{"formula": "In-Ga-O in the amorphous phase (In:Ga at. ratio 3:1)", "case": "O atom (bonded to 3 In and 1 Ga at 2.04 to 2.27 Å), defect-free, quenched sample 5", "xc": "r²SCAN with semicore states", "remark": "such values missed their lab check; a learned potential made the glass; the sign means little, as η is near 1", "¹⁷O quadrupolar coupling constant C_Q [MHz]": 2.10}
{"formula": "monoclinic hafnium(IV) oxide", "case": "Ti–N complex (Ti_{Hf}–N_{i}), charge 0, spin 1/2, about C1 symmetry, nucleus: Hf with 6 O at 2.03 to 2.25 Å and 1 N at 2.24 Å, 2.24 Å from the atom with the most spin", "xc": "HSE06", "remark": "this charge is never the stable one", "spin-up minus spin-down electron count in the atom's Voronoi cell [electrons]": 0.006, "atomic p spin population ρp (PAW sphere) [electrons]": 0.001, "d-projected spin magnetization within the atom's PAW sphere [electrons]": 0.001}
{"formula": "adsorbed CH3NCH on the Al-terminated ZrAl3(110) slab in the D0₂₃ structure", "xc": "rev-vdW-DF2", "shortest C–Al bond length between adsorbate and surface [Å]": 2.00, "shortest N–Al bond length between adsorbate and surface [Å]": 1.95, "maximum C-H bond length within the adsorbate [Å]": 1.11, "maximum C-N bond length within the adsorbate [Å]": 1.46}
{"formula": "copper", "sg": "Fm-3m", "case": "Zr-F complex formed by replacing two Cu atoms with one Zr and one F, 108-site supercell", "xc": "PBEsol on rescaled r²SCAN geometries", "remark": "not checked against measurements; the interaction reaches far, so further shells and periodic images may matter; only an order of magnitude, with no vibrational entropy", "equilibrium log₁₀[c_pair/(c1 c2)] in dilute solution at 100 °C (c1 and c2 for unpaired atoms, all concentrations per host atom)": 12.8, "equilibrium log₁₀[c_pair/(c1 c2)] in dilute solution at 400 °C (c1 and c2 for unpaired atoms, all concentrations per host atom)": 7.1}